First-principles data

amorphous Al2O3 with 7.2 OH per nm², reaction O-[C4H12NSi]* + AlMe2(OiPr) → O-AlMe(OiPr)* + [C4H12NSi]Me (AlMe2(OiPr) = isopropoxodimethylaluminium) at a full inhibitor layer of bis(dimethylamino)dimethylsilane (bound by SiMe2(NMe2)2 + H* → SiC4H12N* + C2H7N; 1.8 per nm²), less one molecule per cell,, 1.11 nm² cell, gas at 10 Pa; transition-state theory on optB88-vdW//r2SCAN+rVV10 (remark: not checked against measurements; from a constrained structure, not a true saddle; one patch of a glass that a learned potential made; other bonds change too; the slab has a lower form; with estimated vibrations); base-10 logarithm of the unimolecular rate constant from the adsorbed state in s⁻¹ at 250 °C: -4.1